First-principles data

- Ca2In2S5 (P-3m1): DD-RSH-CAM with spin-orbit coupling calculated lowest direct band-to-band transition energy minus band gap in DD-RSH-CAM 0.00 eV
- tetragonal ordered AlSb₀.₅P₀.₅ (I-42d): DFT-r2SCAN calculated density 3.49 g/cm^3, E_hull (compound itself excluded from the hull) 39 meV atom⁻¹, cohesive energy (E_coh) 3.75 eV per atom
- tetragonal intermetallic Ru₅Ir₄ (I4/mmm): DFT-r2SCAN calculated density 17.01 g/cm^3, E_hull (compound itself excluded from the hull) 43 meV atom⁻¹, cohesive energy (E_coh) 6.67 eV per atom, density of states at the Fermi level 0.87 per eV per atom
- triclinic Ti₂V₂O₇ (titanium vanadium oxide) (P-1): DFT-r2SCAN incompressibility 201 GPa
- monoclinic Li₂B₂S₅ (C2/c): DFT-HSE06 calculated direct band gap 3.62 eV
- hexagonal intermetallic SrNi₂Al₉ (P6/mmm), (30-31) slab, without spin polarization: DFT-r2SCAN surface energy per unit area 1.09 J m-2
- tetragonal Th₅SbTe₄ (P4/mmm): r2SCAN+rVV10 incompressibility 90 GPa
- orthorhombic Sc₃GaS (scandium gallium sulfide) (Pnma), (101) slab: DFT-r2SCAN electron work function 3.21 eV
- tetragonal intermetallic Ta₂Ga (I4/mcm), (111) slab: DFT-r2SCAN electron work function 4.27 eV
- tetragonal NaAlTe₂ (sodium aluminum telluride) (I4/mcm): DFT-r2SCAN formation energy from the elements -0.83 eV per atom
- tetragonal ruthenium sesquisilicide: DFT-r2SCAN calculated density 6.92 g/cm^3, E_hull (compound itself excluded from the hull) 27 meV atom⁻¹, cohesive energy (E_coh) 5.92 eV per atom [measured: density 6.83 g/cm³ (tetragonal)]
- tetragonal intermetallic Li₂SrAg₂ (P4/mmm): DFT-PBEsol net spin moment 0.00 μB/atom
- orthorhombic SnVO₄ (tin vanadium oxide) (Cmmm): r2SCAN+U calculated direct band gap 1.27 eV, calculated Eg (with SOC) 1.16 eV
- orthorhombic Pr₃Cu₄Si₄ (praseodymium copper silicide) (Immm): time-dependent r2SCAN energy of the dominant peak in the electron energy-loss spectrum from time-dependent DFT 15.5 eV
- triclinic Ge₂Te₃ (P-1), temperature: 300, grain: 20: HSE06+D3 HSE06 lattice thermal conductivity κ_lat in the c direction at 300 K from the phonon Boltzmann equation 0.97 W/mK
- Ba3Sb2P (P-62m), temperature: 300: DFT-PBEsol κ_lat,c (300 K, BTE, PBEsol) 1.63 W/mK
- trigonal Li₂MnTi₃O₈ (lithium manganese titanium oxide) (P31c): r2SCAN+U (remark: the magnetic order is undecided) max. atomic moment 4.19 μ_B, saturation magnetisation μ_0M_s 0.39 T, FM stabilisation energy against the most favourable competing order 0.0 meV per magnetic atom
- cubic spinel cadmium chromite: DFT-r2SCAN net spin moment 0.00 μB/atom
- hexagonal Sc₂SbS (P6₃/mmc): the RPA on formation and cohesion (on r2SCAN's orbitals) random-phase-approximation (RPA) formation energy -1.52 eV per atom, RPA atomization energy per atom 4.85 eV per atom
- orthorhombic YMO: r2SCAN+U max. atomic moment 3.35 μ_B, saturation magnetisation μ_0M_s 0.82 T, FM stabilisation energy against the most favourable competing order 4 meV per magnetic atom [measured: ordered moment 3.1 μB (orthorhombic, for Mn, helical magnetic structure, neutron diffraction); YMnO3 (hexagonal, P63cm): saturation moment per atom 0.04 μB (in a saturating field, average per Mn over oxygen-deficient strained film on Al2O3 with coexisting ferromagnetic and antiferromagnetic regions, SQUID magnetometry)]
- tetragonal Ag₂HgSiS₄ (I-42m): r2SCAN+rVV10 shear modulus of elasticity 15 GPa, modulus of elasticity 42 GPa
- SrBi2O4 (C2/m): an optimally tuned hybrid with spin-orbit coupling calculated band gap 4.07 eV
- rhombohedral ScIn₂Se₄ (scandium indium selenide) (R-3m): r2SCAN+rVV10 net spin moment 0.00 μB/atom
- Zn4Se3S (R3m): AMSET without the carriers' screening of phonons (r2SCAN's bands fitted to HSE06's, with spin-orbit coupling) AMSET-calculated electron mobility μe at 300 K 383 cm²/(V s), maximum n-type power factor at 300 K (AMSET) 2.8 μW/(cm K²), Seebeck coefficient calculated with AMSET at 300 K and an electron concentration of 10¹⁹ cm⁻³ -99 μV/K, ZT at optimal n-type doping (T = 300 K, assumed κL) 0.08, AMSET electron mobility along the second-best axis at 300 K 392 cm²/(V s), polar optical phonon scattering rate of electrons in the pure crystal at 300 K 27.4 per ps